First-principles data

Calculations on one impact of a neutral 6.8 eV Xe atom on pristine Pt(111) (incidence angle 30° from the surface normal, impact parameters 1.11 and 1.77 Å to two top-layer Pt atoms, slab at 0 K) with r2SCAN molecular dynamics (remark: not checked against measurements; one trajectory, not a mean) yield a Xe kinetic energy after reflection of 1.89 eV, a Xe energy retention on reflection of 27.8 %, a polar exit angle θf of scattered Xe, measured from the normal of 34 ° and an angle through which the reflected Xe projectile is deflected from its original direction of 117 °.